Computed values

## T-phase (P42/nmc) Hf0.5Zr0.5O2 (100) film with 8 layers of metal ions and vacuum on both sides, bare 2×1 slab, Hf and Zr on alternating cation planes, indices based on a 3.6 × 3.6 × 5.2 Å unit cell
r2SCAN+rVV10 results
remark: not checked against measurements
relative energy of the parent bulk polymorph, referenced to bulk monoclinic P21/c: 94.5 meV per cation

## unsupported 8-cation-layer ZrO2 (010) slab cleaved from the centrosymmetric orthorhombic Pbcn phase, pristine surface, indexed using lattice parameters 5.0, 5.6 and 5.2 Å
one-shot HSE06 on r2SCAN+rVV10 orbitals and geometries results
remark: not checked against measurements
relative energy of the parent bulk polymorph, referenced to bulk monoclinic P21/c: 108.6 meV per cation

## a free-standing (001) film of 6 cation layers cut from polar orthorhombic (Pca21) HfO2, polar axis c, with 4 H2O taken up on each face per 26 Å² cell, faces named by its polarization as cut
PBEsol on r2SCAN+rVV10 geometries results
remark: not checked against measurements
relative energy of the parent bulk polymorph, referenced to bulk monoclinic P21/c: 60.0 meV per cation